Computed values

PBEsol+DMFT gives L10 VIr [P4/mmm] a maximum long-time d-shell magnetic moment in the paramagnetic phase of 0.327 μ_B, a largest instantaneous d-electron local moment of 1.872 μ_B and a QP mass enhancement of 1.278.

PBEsol+DMFT gives cubic CrRuFeGa intermetallic [F-43m, cubic] a maximum long-time d-shell magnetic moment in the paramagnetic phase of 1.267 μ_B, a largest instantaneous d-electron local moment of 2.283 μ_B and a QP mass enhancement of 2.237.

PBEsol+DMFT gives trigonal TiMoS2Te2 [P3m1, trigonal] a maximum long-time d-shell magnetic moment in the paramagnetic phase of 0.174 μ_B, a largest instantaneous d-electron local moment of 1.779 μ_B and a QP mass enhancement of 1.151.

PBEsol+DMFT predicts that NaLaNiCuAs2 [P3m1] (1 + 1 superlattice) has a maximum long-time d-shell magnetic moment in the paramagnetic phase of 0.236 μ_B, a largest instantaneous d-electron local moment of 1.005 μ_B and a QP mass enhancement of 1.505.

PBEsol+DMFT predicts that trigonal Ti6CN2 [P-31m, trigonal] has a maximum long-time d-shell magnetic moment in the paramagnetic phase of 0.152 μ_B, a largest instantaneous d-electron local moment of 1.554 μ_B and a QP mass enhancement of 1.178.

PBEsol+DMFT predicts that tetragonal NbGa intermetallic [I41/amd, tetragonal] has a maximum long-time d-shell magnetic moment in the paramagnetic phase of 0.063 μ_B, a largest instantaneous d-electron local moment of 1.736 μ_B and a QP mass enhancement of 1.112.

PBEsol+DMFT gives rhombohedral Mg2CoZn3 intermetallic [R-3m, rhombohedral] a maximum long-time d-shell magnetic moment in the paramagnetic phase of 0.214 μ_B, a largest instantaneous d-electron local moment of 1.328 μ_B and a QP mass enhancement of 1.357.

PBEsol+DMFT gives tetragonal HfTiGe2O8 [I-4, tetragonal] (m/n superlattice, m = 1, n = 1) a maximum long-time d-shell magnetic moment in the paramagnetic phase of 0.047 μ_B and a largest instantaneous d-electron local moment of 1.149 μ_B.